DFT results

tetragonal Ba₃Zr₂S₇ [I4/mmm], (001) biaxial strain, ε = -1.6% by GGA-PBE → hole conductivity effective mass (directional harmonic mean) 0.842 m_e, total energy per atom referenced to zero strain 6.059 meV per atom, mean biaxial stress (tension positive) -2.329 GPa
HfZr3O8 [P-4m2], +2.25% shear strain between [001] and [110] by GGA-PBEsol → total energy per atom referenced to zero strain 0.538 meV per atom, shear stress τ 0.703 GPa